Simulation summary

DD-PBE0 on HSE06 geometries gives Ni incorporated on the Al sublattice in aluminum nitride AlN (charge -2, spin 1/2, about Cs symmetry, nucleus: Al with 4 N at 1.82 to 1.91 Å, 3.17 Å from the atom with the most spin) (remark: the isotropic part lacks core polarization) an isotropic ²⁷Al hyperfine coupling a of 2.19 MHz and an axial ²⁷Al hyperfine coupling b (A∥ = a + 2b) of 0.59 MHz.
PBEsol on HSE06 geometries predicts that a vacancy of Al next to interstitial H in θ-Al2O3 (space group C2/m) (charge +1, spin 3/2, on the Al site with 4 O at a mean 1.77 Å, about Cs symmetry, nucleus: Al with 6 O at 1.85 to 2.01 Å, 1.91 Å from the atom with the most spin, mean of 2 alike) (remark: the isotropic part lacks core polarization) has an isotropic ²⁷Al hyperfine coupling a of -7.86 MHz and an axial ²⁷Al hyperfine coupling b (A∥ = a + 2b) of 0.39 MHz.